DFT results

MgZr2Ta [Pmmm] by r2SCAN meta-GGA -> magnitude of the Zr quadrupole coupling constant 10.5 MHz, highest-frequency Zr NQR line 3.04 MHz, electric field gradient Vzz at Ta -21.3 ×10²¹ V/m², asymmetry parameter η of the Ta EFG tensor 0.71, magnitude of the Ta quadrupole coupling constant 1629 MHz, highest-frequency Ta NQR line 331 MHz
Ac2HgO2S2 [P-3m1] by r2SCAN+rVV10 -> splitting of the top two valence bands 0.00 eV
CoPdO2 delafossite by r2SCAN+U -> position of the reflectivity dip 520 nm, dip reflectance 32 %
KTl3(CO3)4 [R32] by r2SCAN meta-GGA -> reflectivity at 450 nm 9 %, reflectivity at 550 nm 13 %, reflectivity at 633 nm 12 %, reflectivity at 650 nm 12 %
YMgAlGe2 [P3m1] by r2SCAN meta-GGA -> unscreened plasma frequency 1.70 eV, root mean square (RMS) electron velocity on the Fermi surface 4.12 ×10⁵ m/s, resistivity–mean free path product (ρλ) 79.4 ×10⁻¹⁶ Ω m², plasma frequency along the direction where it is lowest 1.39 eV, largest principal plasma frequency 1.83 eV, ρλ along the most favorable axis 64.6 ×10⁻¹⁶ Ω m²
Rb4PdO4 [C2/m] by r2SCAN meta-GGA -> electronic density of states at the Fermi level N(EF) 0.28 per eV per atom
Sc3Hg4Cd [R-3m] by r2SCAN meta-GGA -> reflectivity at 450 nm 51 %, reflectivity at 550 nm 54 %, reflectivity at 633 nm 56 %, reflectivity at 650 nm 56 %
ordered Ta0.5Nb0.5FeB [Amm2] by r2SCAN meta-GGA -> m(Ta) -0.14 Bohr magnetons, m(Nb) -0.18 Bohr magnetons
Tl2Ge2S5 [C2/c] by HSE06 hybrid DFT -> calculated Eg^dir 2.94 eV, calculated Eg (with SOC) 2.69 eV, calculated min. direct gap (incl. SOC) 2.87 eV [experimental value: Tl2Ge2S5 (phase not stated): band gap 2.6 eV]
HfTaMo6 [Amm2] by r2SCAN meta-GGA -> electric field gradient Vzz at Hf -4.44 ×10²¹ V/m², asymmetry parameter η of the Hf EFG tensor 0.02, magnitude of the Hf quadrupole coupling constant 362 MHz, highest-frequency Hf NQR line 77.5 MHz, electric field gradient Vzz at Ta 1.72 ×10²¹ V/m², asymmetry parameter η of the Ta EFG tensor 0.92
Ca2CuGe3 [Pmm2] by r2SCAN meta-GGA -> average interband ε₂ between 800 and 2500 nm 15
Cs2LiAcBr6 [P21/c] by r2SCAN+rVV10 -> average partial charge on cesium by Bader partitioning 0.86 e, average partial charge on lithium by Bader partitioning 0.91 e, average partial charge on actinium by Bader partitioning 2.14 e, average partial charge on bromine by Bader partitioning -0.80 e
A15 Cr3Si by r2SCAN meta-GGA (remark: With all its spins parallel, the crystal lies 8.0 meV per spin above this order in r2SCAN, which is far less than in the model. So its spins don't follow the model, and none of these values can be relied on) -> Weiss constant θ -1380 K
Ba2WO3F4 [Cc] by r2SCAN meta-GGA -> elastic shear modulus 30.1 GPa, Young modulus 78.4 GPa, Poisson ratio 0.30, calculated density 6.15 g cm⁻³, incompressibility K 63.8 GPa, universal elastic anisotropy index 0.48
ordered Rb0.5K0.25Li0.25Br [Imma] by HSE06 hybrid DFT -> calculated Eg^dir 5.36 eV, calculated Eg (with SOC) 5.19 eV, calculated min. direct gap (incl. SOC) 5.19 eV
Nd3Bi7 [Immm] by r2SCAN+rVV10 -> E_form -0.71 eV per atom